{"compound": "InGaZnO4 (amorphous, quench rate = 270 K/ps)", "system": "O atom (bonded to 2 In and 1 Ga; 3.62 Å from the defect) at interstitial H (charge +1; as a hydroxyl; nearest metals Ga at 2.6 Å, Zn at 2.7 Å, In at 2.7 Å, In at 3.0 Å and In at 3.0 Å)", "method": "HSE06 on r2SCAN geometries", "remark": "such values missed their lab check; a learned potential made the glass; includes a lasting rearrangement of the glass", "C_Q (e²qQ/h) of ¹⁷O [MHz]": 5.96}